Task: estimate the r2SCAN result for TaHf₅N₆ [C2/m].
Answer: ρ 14.03 g/cm³, energy above the lowest-energy combination of other phases 88 meV atom⁻¹, energy of cohesion 7.45 eV/atom and total density of states (TDOS) at EF 0.31 per eV per atom

Q: What does r2SCAN give for AlFe₈Hf₃ [R3m]?
A: The site magnetic moment (max.) is 2.43 μB, the magnetisation μ0M is 1.04 T, the magnitude of the spin polarisation of the Fermi-level density of states is 13 % and the min(E_non-FM) − EFM is 35 meV per magnetic atom.

Q: What does G₀W₀@r2SCAN give for TbSeO₃Br [Pnma] (remark: 4f levels left out)?
A: The calculated Eg^G₀W₀ is 6.90 eV.

Q: What does r2SCAN+rVV10 give for SnInCuSe₄ [I4̄]?
A: The formation energy of the most stable exchange antisite pair is 0.24 eV.

Task: estimate the r2SCAN result for Zr₁₆BiLu₁₅O₅₆ [C2].
Answer: ρ 6.18 g/cm³, energy above the lowest-energy combination of other phases 135 meV atom⁻¹ and energy of cohesion 7.21 eV/atom

Q: What does r2SCAN give for Ga₅Zr₃ [Cmcm]?
A: The ρ is 7.28 g/cm³, the energy above the lowest-energy combination of other phases is -4 meV atom⁻¹, the energy of cohesion is 4.58 eV/atom and the total density of states (TDOS) at EF is 0.34 per eV per atom.

Task: estimate the r2SCANh result for perovskite SnCaO₃.
Answer: calculated smallest direct gap 4.29 eV, ρ 5.60 g/cm³ and energy above the lowest-energy combination of other phases -28 meV atom⁻¹
Measurements on it find a density of 5.572 g/cm³ (perovskite type, X-ray cell volume).

Task: estimate the PBEsol result for CoV2Se4 [C2/m].
Answer: bulk modulus B0 113 GPa

Task: estimate the r2SCAN result for rock-salt ThP.
Answer: ρ 8.65 g/cm³, energy of cohesion 6.40 eV/atom and total density of states (TDOS) at EF 0.60 per eV per atom
Experimentally, ThP (Fm-3m) has a density of 8.813 g/cm³ (X-ray) and a cohesive energy of 1270 kJ/mol (heats of formation).

Task: estimate the r2SCAN result for ZrLu₂O₅ [Cmcm].
Answer: ρ 7.24 g/cm³, energy above the lowest-energy combination of other phases 37 meV atom⁻¹ and energy of cohesion 7.36 eV/atom

Q: What does r2SCAN+rVV10 give for ZrAg₂Br₆ [R3̄]?
A: The heat of formation is -1.07 eV/atom.

Task: estimate the r2SCAN+rVV10 result for zinc-blende HgTe.
Answer: ρ 7.83 g/cm³, energy of cohesion 1.76 eV/atom and total density of states (TDOS) at EF 0.005 per eV per atom
In experiments on it, the density is 8.17 g/cm³ and the cohesive energy is 1.53 eV per atom (heats of formation).

Q: What does HSE06 give for Zn3Al2Se6 [C2]?
A: The calculated smallest direct gap is 2.88 eV.

Task: estimate the r2SCAN result for the (010) surface of Cu2MgSiTeSe3 [Pmn21].
Answer: VBM depth below vacuum 4.99 eV

Q: What does r2SCAN give for Rh2NbGa [I4/mmm]?
A: The magnetic moment per atom is 0.00 μB per atom.

Q: What does r2SCAN give for the Naᵢ defect in YCoC₆N₆ [P6₃/mmc]?
A: The binding energy Eb of one inserted Na atom is 0.30 eV, the insertion voltage V_ins (one Na atom added) is 0.30 V, the ΔV on adding one Na atom is 11.2 Å³ and the difference in total cell magnetic moment (with minus without one interstitial Na atom) is 1 μB.